Computed values

* Ir2Ru4Mn3Hf3 in P4/mmm: HSE06 density of electronic states g(E) within roughly 0.4 eV on either side of the Fermi level 0.396 states/eV per atom, electron spin polarization in an energy window around EF 51.66 %, largest local spin magnetic moment μ_spin 4.242 μB
* Al4ScB3N8 in P3m1: vdW-DF2 density of electronic states g(E) within roughly 0.4 eV on either side of the Fermi level 0.261 states/eV per atom
* Ni3Pd2CoFe6 in P4mm: PBEsol density of electronic states g(E) within roughly 0.4 eV on either side of the Fermi level 0.894 states/eV per atom, electron spin polarization in an energy window around EF -49.51 %, largest local spin magnetic moment μ_spin 2.789 μB
* Ru4MnSi3 in I4/mmm: HSE06 density of electronic states g(E) within roughly 0.4 eV on either side of the Fermi level 0.240 states/eV per atom, largest local spin magnetic moment μ_spin 3.909 μB
* RuCo2IrRh2Al6 in Pmm2: HSEsol density of electronic states g(E) within roughly 0.4 eV on either side of the Fermi level 0.132 states/eV per atom
* ReWS4 in P-3m1: LDA density of electronic states g(E) within roughly 0.4 eV on either side of the Fermi level 0.519 states/eV per atom
* Y3PS2 in C2/m, Immm ordering: PBEsol density of electronic states g(E) within roughly 0.4 eV on either side of the Fermi level 0.359 states/eV per atom
* WZrN2 in P-6, -3% (0001) biaxial strain, out-of-plane dimension fixed: r2SCAN density of electronic states g(E) within roughly 0.4 eV on either side of the Fermi level 0.149 states/eV per atom, ΔE vs. the undeformed cell 50.04 meV/atom, mean in-plane stress (negative in compression) -23.70 GPa